Calculated properties

crystal; symmetry; system; functional; remark; top zone-centre optical mode [cm⁻¹]
SrBa3S4; R-3m; on the lattice of SrPb3S4; PBEsol; without LO-TO splitting; 291
W2Ta3; #12; -; SevenNet-0 (machine-learned potential); without LO-TO splitting; 150
Hf3Ru2Pt; #123; on the lattice of Hf3Ru2Ni; PBEsol; without LO-TO splitting; 208
ZrMoN; #129; -; PET-OMat-S (machine-learned potential); without LO-TO splitting; 522
AgBi3O6; #10; -; PBEsol; without LO-TO splitting; 572
VWC; #157; -; PBEsol; without LO-TO splitting; 742
GaGeP; #156; +1.5% shear strain between [0001] and [11-20]; HSE06; without LO-TO splitting; 384
ZnCdSe2; Pmc21; -; PET-OMat-S (machine-learned potential); without LO-TO splitting; 201